PBEsol on HSE06 geometries run on monoclinic HfO2 (P21/c), F on O's site next to Ti on Hf's site, charge -1, spin 1, on the O site with 3 Hf at a mean 2.08 Å, about C1 symmetry, nucleus: Hf with 7 O at 2.06 to 2.25 Å, 4.0 Å from the atom with the most spin finished: integrated spin magnetization in the atom's Voronoi volume = 0.009 electrons